First-principles data

When the Cl_Ni substitution at the CSL Σ5 (310)[001] symmetric tilt boundary in CaF2-structured NiSi2 (A = 0.92 nm² per solute) is calculated with DFT-r2SCAN (remark: not checked against measurements; the solute relaxes over 1 Å off that site), the min E_seg vs. substitutional solute in bulk NiSi2 (E_seg < 0: segregation favored) is -3.21 eV.